monoclinic ordered Ga₀.₅Al₀.₅Sb (Cm), Cm order with 39% unlike pairs by r²SCAN → formation enthalpy -0.24 eV per atom